Simulation summary

r2SCAN meta-GGA gives GdSi3N5 (space group P212121) a magnetisation of 0.79 T. r2SCAN meta-GGA predicts that MnRh3H4 (space group Pm-3m) has a magnetisation of 1.04 T and a spin polarisation at Fermi level of 11 %. r2SCAN meta-GGA predicts that MnRuGe (manganese ruthenium germanide) (space group P-62m) has a magnetisation of 1.13 T and a spin polarisation at Fermi level of 48 %. r2SCAN meta-GGA predicts that Sc2HfCo3 intermetallic (space group P4/mmm) has a magnetisation of 0.16 T and a spin polarisation at Fermi level of 49 %. r2SCAN meta-GGA predicts that Mn3TiS6 (manganese titanium sulfide) (space group R3) has a magnetisation of 0.83 T and a spin polarisation at Fermi level of 100 %. r2SCAN meta-GGA predicts that CrRuPt2 intermetallic (space group P4/mmm) has a magnetisation of 0.34 T and a spin polarisation at Fermi level of 47 %. r2SCAN meta-GGA gives CoRuIr2 intermetallic (space group P4/mmm) a magnetisation of 0.47 T and a spin polarisation at Fermi level of -27 %. r2SCAN+rVV10 gives Cs2CePa2Se6 (cesium cerium protactinium selenide) (space group C2/m) a magnetisation of 0.12 T and a spin polarisation at Fermi level of 100 %. r2SCAN meta-GGA predicts that Zr3RhCu2 intermetallic (space group P4/mmm) has a magnetisation of 0.097 T and a spin polarisation at Fermi level of -17 %. r2SCAN meta-GGA predicts that Ti2PdC (space group R3m) has a magnetisation of 0.086 T and a spin polarisation at Fermi level of 29 %. r2SCAN+U gives CsPbPuCl6 (cesium lead plutonium chloride) (space group C2) a magnetisation of 0.16 T. r2SCAN meta-GGA predicts that Mo6Co7 intermetallic (space group R-3m) has a magnetisation of 0.81 T and a spin polarisation at Fermi level of -13 %. r2SCAN+U gives CaNi7O12 (calcium nickel oxide) (space group Im-3) a magnetisation of 0.38 T and a spin polarisation at Fermi level of 100 %. r2SCAN+rVV10 predicts that RbBiCuCl6 (space group C2) has a magnetisation of 0.042 T. r2SCAN meta-GGA predicts that BaEu(CN2)Br2 (space group Cm) has a magnetisation of 0.47 T. r2SCAN meta-GGA predicts that GdNiAl2 (space group Cmcm) has a magnetisation of 1.19 T and a spin polarisation at Fermi level of -40 %. r2SCAN+U predicts that K2UI5 (potassium uranium iodide) (space group Pnma) has a magnetisation of 0.11 T. r2SCAN+rVV10 predicts that YScSbTe (space group R3m) has a magnetisation of 0.059 T and a spin polarisation at Fermi level of 10 %. r2SCAN meta-GGA gives Ba4ZnNb3O12 (barium zinc niobium oxide) (space group Im-3m) a magnetisation of 0.042 T and a spin polarisation at Fermi level of 82 %. r2SCAN meta-GGA gives V10Ga6N (vanadium gallium nitride) (space group P-31m) a magnetisation of 0.019 T and a spin polarisation at Fermi level of -2 %. r2SCAN meta-GGA gives FeCo6Pt12 intermetallic (space group R-3) a magnetisation of 0.87 T and a spin polarisation at Fermi level of -35 %. r2SCAN meta-GGA predicts that Nb6VPt intermetallic (space group Pm-3) has a magnetisation of 0.14 T and a spin polarisation at Fermi level of -7 %. r2SCAN+U predicts that Co6OF11 (space group Cm) has a magnetisation of 0.056 T. r2SCAN meta-GGA gives Ba8Pt4Sc3O18 (barium platinum scandium oxide) (space group Pm-3m) a magnetisation of 0.021 T and a spin polarisation at Fermi level of -93 %.